LAK on r2SCAN geometries gives GaP (F-43m) with O on 1.56% of the P sites (3.9×10²⁰ cm⁻³) (periodic array of neutral dopants, at the undoped r2SCAN lattice, no spin-orbit coupling) (remark: not checked against measurements) a M_rms·V_cell for dopant scattering of electrons (q = 1.15 Å⁻¹, states 0.03 eV from E_c) of 40 eV Å³.
RPBE ΔSCF on r2SCAN+rVV10 geometries predicts that a C atom (bonded to 3 H and N) of intact adsorbed HNEtMe on bare Rh(111) (coverage 1.01 per nm²) (remark: its lab check passed, but had no case like this) has a C 1s BE (vs. E_F, one-point calibration to experiment) of 285.53 eV.
ωB97X-D3(BJ) gives the gas-phase insertion MoHCp(CO)3 + SiCl2 → Mo(SiHCl2)Cp(CO)3 a charge on the molybdenum centre in the product by Hirshfeld partitioning of 0.28 e and a charge on the silicon centre in the product by Hirshfeld partitioning of 0.18 e.
r2SCAN+rVV10//rev-vdW-DF2 gives AlBr₂I/D0_23-ZrAl₃(110) (Al-terminated) (remark: the same calculation in rev-vdW-DF2 missed its lab check on binding energies) a harmonic-oscillator adsorption free energy at 10 Pa, 200 °C of -1.22 eV, a harmonic-oscillator adsorption free energy at 10 Pa, 300 °C of -0.95 eV and a harmonic-oscillator adsorption free energy at 10 Pa, 400 °C of -0.69 eV.
DD-PBE0 on HSE06 geometries gives the N_O–W_Hf pair in ordered Hf₀.₅Zr₀.₅O₂ (space group No. 7) (polar orthorhombic phase, Hf and Zr in alternate (001) planes, charge -1, spin 1, on the O site with 2 Hf and 2 Zr at a mean 2.19 Å, about C1 symmetry, nucleus: Zr with 6 O at 2.11 to 2.33 Å and 1 N at 2.18 Å, 3.35 Å from the atom with the most spin) (remark: hardly checked against measurements for such a metal; the isotropic part is numerically unsure by about 3 MHz; the isotropic part lacks core polarization) an a_iso(⁹¹Zr) of -8.26 MHz.
r2SCAN on HSE06 geometries gives the Nb_Hf–Fᵢ pair in monoclinic hafnium(IV) oxide (space group No. 14) (charge -1, spin 1/2, about C1 symmetry, nucleus: O with 1 Nb at 2.02 Å and 2 Hf at 2.08 to 2.13 Å, 2.02 Å from the atom with the most spin) a ¹⁷O NQCC of -2.06 MHz and a Voronoi atomic spin population ρ of 0.021 electrons.
RPBE//rev-vdW-DF2 predicts that the reaction H₂* → 2 H* on Ni/Si-terminated NiSi(111) precovered with 6.9 Cl per nm² (cell cross-section 1.16 nm^2) (remark: not checked against measurements; the layer rearranges into a higher form than its reference, and a lower one may exist) has an energy change of the surface reaction, each species adsorbed on its own of 0.26 eV.
r2SCAN on HSE06 geometries predicts that Mg on Ge's site in α-quartz GeO2 (space group P3121) (charge +2, spin 2, about C1 symmetry, nucleus: Ge with 4 O at 1.72 to 1.82 Å, 4.24 Å from the atom with the most spin) (remark: a lower, rearranged state exists; the ground state is unsure; the isotropic part lacks core polarization) has an isotropic ⁷³Ge hyperfine constant of 4.23 MHz and a ⁷³Ge axial hyperfine parameter b (defined by A∥ = a + 2b) of 0.10 MHz.
r2SCAN meta-GGA gives interstitial Co in a-SiCN:H with 21 at.% H (charge state +2, E_F at midgap, averaged over the lowest-energy site of each cell) (remark: not checked against measurements; the glass is a bond-switching model; the guest binds to a flaw of the glass in some cells; the glass settled further in some cells) a heat of solution relative to bulk Co of 2.40 eV and a solution energy referenced to the isolated Co atom of -2.23 eV.
harmonic transition-state theory on r2SCAN+rVV10//rev-vdW-DF2 predicts that HCOOH* → HCOO* + H* on Mo(110) already carrying 10.7 × 10¹⁴ CO/cm² (cell cross-section 1.12 nm^2) (remark: the same calculation in rev-vdW-DF2 missed its lab check on clean surfaces' barriers; any barrier to entering the layer is left out) has a decadic logarithm of the reactive sticking coefficient at 300 °C in the absence of blocking by the layer of -2.4.
r2SCAN on r2SCAN+rVV10 geometries gives a Cl atom (bonded to 3 Pt of the surface; one of 2 alike) of the adsorbed product of the step SiH2Cl* → SiH2* + Cl* (earlier: SiH2Cl2 dissociates at its bond to Cl) on pristine platinum (111) substrate (surface coverage 0.94 nm⁻²) (remark: the program warned about the relaxation's electronic state; the product may have lower forms) a ground-state q_Bader(Cl) of -0.32 e, a Bader charge on core-ionised Cl, counting the hole's positive charge of 0.03 e, a Bader electrons gained by the adsorbate upon core-hole creation (overestimates the charge transfer) of 0.69 and an initial-state ΔBE(Cl 2p3/2) range across like atoms (max − min) of 0.11 eV.
r2SCAN on r2SCAN+rVV10 geometries gives a C atom (in C2H6Ga; bonded to 3 H and Ga; one of 2 alike) of reacted GaMe3 (split into C2H6Ga (on O) and CH3O (with O from the slab, with no bond to the surface)) on bare Cu2O(111) (coverage 0.81 per nm²) (remark: another termination may be more stable; the surface is metastable, as it has a lower form; includes a rearrangement of the slab; other products may be lower) a ground-state q_Bader(C) of -0.44 e, a Bader charge on core-ionised C, counting the hole's positive charge of -1.21 e and a Bader electrons gained by the adsorbate upon core-hole creation (overestimates the charge transfer) of 0.13.
RPBE on rescaled r2SCAN geometries predicts that a free-standing 0.63 nm diameter [100] nanowire of Os2Al3 (space group I4/mmm) (7 atoms per repeat, as Al4Os3) (remark: functionals differ widely on its moments) has a highest atom-resolved magnetic moment of 0.33 μ_B, a lowest signed atom-resolved magnetic moment (positive along the largest moment) of -0.06 μ_B and a signed sum of atomic magnetic moments in the 7-atom cell of 0.53 μ_B.
transition-state theory on r2SCAN+rVV10 with PBEsol's prefactor gives a Pt monomer on Pd(100) (remark: this method missed its lab check on barriers; the slab's magnetism may be an artefact) a site-to-site jump frequency per path along the easiest direction at 25 °C of 1.8e-07 s⁻¹, a site-to-site jump frequency per path along the easiest direction at 100 °C of 0.0012 s⁻¹, a site-to-site jump frequency per path along the easiest direction at 250 °C of 30 s⁻¹ and a site-to-site jump frequency per path along the easiest direction at 400 °C of 7900 s⁻¹.
DD-PBE0 on HSE06 geometries gives the Ga_Mg–N_O pair in periclase (magnesium monoxide) (charge -1, spin 1/2, about C4v symmetry, nucleus: Mg with 6 O at 2.02 to 2.11 Å, 4.24 Å from the atom with the most spin, mean of 4 alike) (remark: this charge is never the stable one) a ²⁵Mg nuclear quadrupole coupling constant of -4.27 MHz and a Voronoi atomic spin population ρ of 0.007 electrons.
HSE06 hybrid DFT gives the Zr_In–v_In pair in c-diindium trioxide (charge -1, spin 1/2, on the In site with 6 O at a mean 2.18 Å and the In site with 6 O at a mean 2.19 Å, about C1 symmetry, nucleus: O with 4 In at 2.16 to 2.22 Å, 2.66 Å from the atom with the most spin) (remark: this charge is never the stable one; the sign means little, as η is near 1) a ¹⁷O NQCC of -1.35 MHz and a η_EFG of 0.98.
transition-state theory with Eckart tunneling on PW6B95-D3(BJ)//ωB97X-D3(BJ) gives the formation of Si(CH₃)₃ and CH₄ from SiH(CH₃)₃ and CH₃ via gas-phase abstraction a log₁₀[k_∞(100 °C)/(cm³ molec⁻¹ s⁻¹)] of -15.9, a log₁₀[k_∞(200 °C)/(cm³ molec⁻¹ s⁻¹)] of -15.2, a log₁₀[k_∞(300 °C)/(cm³ molec⁻¹ s⁻¹)] of -14.7 and a log₁₀[k_∞(400 °C)/(cm³ molec⁻¹ s⁻¹)] of -14.4.
HSE06 on r2SCAN geometries predicts that a Ga atom (bonded to 4 O; 3.18 Å from the defect) at an O vacancy holding two H (charge 0; as two H on metals; the missing O was bonded to 3 Ga; nearest metals Ga at 1.9 Å, Ga at 2.0 Å, Ga at 2.1 Å, Ga at 3.7 Å and Ga at 3.9 Å) in amorphous InGaO_x (In/Ga = 1/5) (remark: such values missed their lab check; a learned potential made the glass) has a ⁷¹Ga C_Q of -20.4 MHz.
PW6B95-D3(BJ)//ωB97X-D3(BJ) predicts that the pre-reaction complex for the gas-phase abstraction reaction Al(C₂H₅)₃ + Cl → Al(C₂H₄)(C₂H₅)₂ + HCl (spin doublet) (remark: not checked against measurements) has an enthalpy at 298 K with respect to the infinitely separated reactants of -248.3 kJ/mol.
r2SCAN meta-GGA predicts that Re on Cu's site in amorphous Cu50Zr50 (mean over sites) (remark: this method missed its lab check; a learned potential made the glass; some hops end in hardly any well; only 1 site gave a value; sites were chosen for an easy hop of the host's atom) has a vacancy-assisted diffusion activation energy measured from the Cu self-diffusion value (difference of migration barriers, less the binding to the vacancy) of -0.18 eV.
r2SCAN+rVV10 gives Y/V-codoped HfO₂ in the antipolar Pbca phase, 3.12 cation% Y and 3.12 cation% V (fully relaxed Hf₃₀YVO₆₄ supercell, one special quasi-random structure) (remark: not checked against measurements) an energy relative to the polar o-phase (Pca2_1) of -15.2 meV per formula unit.
HSE06 on r2SCAN+rVV10 geometries gives antipolar orthorhombic (Pbca) Hf0.5Zr0.5O2 with Ga on 9.38% of the cation sites and V on 9.38% of the cation sites (stress-free, one quasi-random Hf13Zr13Ga3V3O64 cell) (remark: not checked against measurements) an energy relative to the polar o-phase (Pca2_1) of 58.6 meV per formula unit.
PBEsol on HSE06 geometries gives the Ag_Zn–Na_Zn pair in zincite (zinc monoxide) (charge 0, spin 1, about Cs symmetry, nucleus: Na with 4 O at 2.17 to 2.24 Å, part of the defect, 3.2 Å from the atom with the most spin) (remark: the isotropic part lacks core polarization) an isotropic ²³Na HFCC of -1.33 MHz and a ²³Na dipolar hyperfine coupling T (A∥ = a_iso + 2T) of 0.45 MHz.
RPBE on r2SCAN geometries predicts that Ti migration by the vacancy mechanism in NbAl3 (space group I4/mmm) (on Al's site, paired with a vacancy of Al) (remark: not checked against measurements; an upper bound; activation energies built on it missed their lab check) has an E_m in the (001) plane of 1.23 eV, an upper bound on the migration barrier for three-dimensional diffusion of 1.45 eV and a highest saddle-point energy for solute jumps, relative to the most stable solute–vacancy pair of 0.84 eV.